Computed values

1. Pt2SeS3 [C2/m]: r2SCAN+rVV10 elastic constant (C11) 57.2 GPa, elastic constant (C12) 35.2 GPa, elastic constant (C13) 49.0 GPa, elastic constant (C22) 168 GPa, elastic constant (C23) 34.9 GPa, elastic constant (C33) 73.9 GPa
2. Zn5Ga4Al2 [C2/m]: DFT-r2SCAN field gradient Vzz (Al) 0.46 ×10²¹ V/m², field gradient's asymmetry (Al) 0.95, quadrupole coupling size (Al) 1.62 MHz, highest NQR line (Al) 0.432 MHz